| Compound | Functional | Result |
|---|---|---|
| reaction CH3NC(CH3)NCH2* + O* → CH3NC(CH3)NCH* + OH* on the Ru(10-15) surface | rev-vdW-DF2 | length of the breaking C-H bond in the transition state 1.49 Å; transition-state H–O distance for the bond being formed 1.18 Å; imaginary frequency of the transition state (magnitude, rigid slab) 1258 cm⁻¹; net Bader charge on the adsorbate in the activated complex -1.20 e; ZPE correction to Ea,fwd -0.17 eV |
| the reaction cyclo[C(CHCH2)CHCHCHCHCH]* + O* → cyclo[C(CHCH)CHCHCHCHCH]* + OH* on Mo(111) | rev-vdW-DF2 | length of the breaking C-H bond in the transition state 1.53 Å; transition-state H–O distance for the bond being formed 1.22 Å; imaginary frequency of the transition state (magnitude, rigid slab) 1419 cm⁻¹; net Bader charge on the adsorbate in the activated complex -2.39 e; ZPE correction to Ea,fwd -0.17 eV |
| CH2CCHC* dissociation to CHCCHC* + H* at the (0001) surface of cobalt | rev-vdW-DF2 | length of the breaking C-H bond in the transition state 1.39 Å; imaginary frequency of the transition state (magnitude, rigid slab) 666 cm⁻¹; net Bader charge on the adsorbate in the activated complex -1.14 e; ZPE correction to Ea,fwd -0.16 eV |
| c-[CH(O)CH2CHCHCHCH2CH2CH]* + O* → c-[CH(O)CH2CHCHCHCHCH2CH]* + OH* on Cu(111) | rev-vdW-DF2 | length of the breaking C-H bond in the transition state 1.31 Å; transition-state H–O distance for the bond being formed 1.28 Å; imaginary frequency of the transition state (magnitude, rigid slab) 1293 cm⁻¹; net Bader charge on the adsorbate in the activated complex -1.63 e; ZPE correction to Ea,fwd -0.14 eV |
| reaction CHC* + O* → C2* + OH* on the W(110) surface | rev-vdW-DF2 | length of the breaking C-H bond in the transition state 1.52 Å; transition-state H–O distance for the bond being formed 1.27 Å; imaginary frequency of the transition state (magnitude, rigid slab) 1619 cm⁻¹; net Bader charge on the adsorbate in the activated complex -2.32 e; ZPE correction to Ea,fwd -0.14 eV |
| surface decomposition of CH2CHC* to CHCHC* + H* on the Si termination of NiSi2(111) | rev-vdW-DF2 | length of the breaking C-H bond in the transition state 1.56 Å; imaginary frequency of the transition state (magnitude, rigid slab) 1300 cm⁻¹; net Bader charge on the adsorbate in the activated complex -2.06 e; ZPE correction to Ea,fwd -0.19 eV |
| c-[CCH(O)CH2CH2CCHCH2CH]* + O* → c-[CCH(O)CH2CH2CCHCHCH]* + OH* on Rh(211) | rev-vdW-DF2 | length of the breaking C-H bond in the transition state 1.33 Å; transition-state H–O distance for the bond being formed 1.25 Å; imaginary frequency of the transition state (magnitude, rigid slab) 1535 cm⁻¹; net Bader charge on the adsorbate in the activated complex -1.33 e; ZPE correction to Ea,fwd -0.15 eV |
| the reaction CH3N(CH2)CH3* → CH3N(CH2)CH2* + H* on Al/Sc-terminated Al3Sc(111) | rev-vdW-DF2 | length of the breaking C-H bond in the transition state 1.76 Å; imaginary frequency of the transition state (magnitude, rigid slab) 854 cm⁻¹; net Bader charge on the adsorbate in the activated complex -1.45 e; ZPE correction to Ea,fwd -0.20 eV |
| formation of cyclo[CCH2CH2CHCCHCH2CH]* and H* from cyclo[CCH2CH2CHCCH2CH2CH]* on the Ir(111) facet | rev-vdW-DF2 | length of the breaking C-H bond in the transition state 1.51 Å; imaginary frequency of the transition state (magnitude, rigid slab) 734 cm⁻¹; net Bader charge on the adsorbate in the activated complex -0.35 e; ZPE correction to Ea,fwd -0.11 eV |
| the reaction CH3CH* → CH3C* + H* on Si-terminated Mo3Si(110) | rev-vdW-DF2 | length of the breaking C-H bond in the transition state 1.76 Å; imaginary frequency of the transition state (magnitude, rigid slab) 570 cm⁻¹; net Bader charge on the adsorbate in the activated complex -1.21 e; ZPE correction to Ea,fwd -0.13 eV |
| CH2CHCHC(a) → CHCHCHC(a) + H(a) on IrAl(110)-Al/Ir | rev-vdW-DF2 | length of the breaking C-H bond in the transition state 1.39 Å; imaginary frequency of the transition state (magnitude, rigid slab) 704 cm⁻¹; net Bader charge on the adsorbate in the activated complex -1.28 e; ZPE correction to Ea,fwd -0.17 eV |
| the reaction CH3N(CH3)CH2C* → CH3N(CH3)CHC* + H* on Al/Ni-terminated NiAl(110) | rev-vdW-DF2 | length of the breaking C-H bond in the transition state 1.57 Å; imaginary frequency of the transition state (magnitude, rigid slab) 888 cm⁻¹; net Bader charge on the adsorbate in the activated complex -1.37 e; ZPE correction to Ea,fwd -0.16 eV |
| dissociation of adsorbed cyclo[CH2CH2CHCHCH] into adsorbed CpH and H on the Al/Co-terminated CoAl(110) surface | rev-vdW-DF2 | length of the breaking C-H bond in the transition state 1.47 Å; imaginary frequency of the transition state (magnitude, rigid slab) 736 cm⁻¹; net Bader charge on the adsorbate in the activated complex -0.88 e; ZPE correction to Ea,fwd -0.12 eV |
| surface decomposition of CH3C(CH2)NCH* to CH2C(CH2)NCH* + H* on the Si termination of CoSi2(111) | rev-vdW-DF2 | length of the breaking C-H bond in the transition state 1.65 Å; imaginary frequency of the transition state (magnitude, rigid slab) 863 cm⁻¹; net Bader charge on the adsorbate in the activated complex -1.93 e; ZPE correction to Ea,fwd -0.19 eV |
| c-[C(CHCH)CHCHCHCH]* + O* → c-[C(CHC)CHCHCHCH]* + OH* on Ni(111) | rev-vdW-DF2 | length of the breaking C-H bond in the transition state 1.43 Å; transition-state H–O distance for the bond being formed 1.27 Å; imaginary frequency of the transition state (magnitude, rigid slab) 1630 cm⁻¹; net Bader charge on the adsorbate in the activated complex -1.38 e; ZPE correction to Ea,fwd -0.16 eV |